Calculated properties

## Al$_3$AgCo$_2$ in Cm
SevenNet-0 (machine-learned potential) results
compression modulus: 136 GPa

## GeSiN$_2$O in Cm, biaxial ε$_∥$ = +2%, (001) plane
GGA-PBEsol results
mean atomic volume: 13.3 Å³/atom

## CrSrNaO$_3$ in Cmce
PBE+U results
mean atomic volume: 15.8 Å³/atom

## Ag$_3$KO$_2$ in P-3m1
GGA-PBE results
computed bandgap energy: 1.23 eV

## SnPb$_4$S$_4$Te in R3m, +4.5% axial strain in the [010] direction
GGA-PBEsol results
computed bandgap energy: 0.00 eV

## TiCe in R-3m
GGA-PBEsol results
remark: doubtful
cell length c: 15.55 Å

## NiPt$_2$Co in Cm, -0.5% axial strain in the [100] direction
EAM (force field) results
energy relative to the unstrained structure: 0.187 meV per atom
applied uniaxial stress (σ > 0 for tension): -0.971 GPa

## Al$_2$LaBO$_6$ in R32
SevenNet-l3i5 (machine-learned potential) results
mean atomic volume: 10.0 Å³/atom

## GaInSe$_2$, sheet, strained +0.75% along both in-plane axes
rev-vdW-DF2 results
orientationally averaged effective hole mass (harmonic average): 3.222 m_e

## ZrMoCN in P3m1, +2.25% shear strain between [11-20] and [1-100]
GGA-PBE results
average nearest-neighbor distance ⟨d$_{NN}$⟩: 2.228 Å
smallest first-neighbour distance of nitrogen: 2.233 Å
first-shell N bond distance (max.): 2.324 Å

## Ni2AuSb in Fm-3m
MACE-MPA-0 (machine-learned potential) results
formation enthalpy: -0.03 eV/atom

## marcasite-type RuAs2 in Pnnm
RPBE results
remark: without LO-TO splitting
maximum zone-center phonon frequency (no LO-TO splitting): 287 cm⁻¹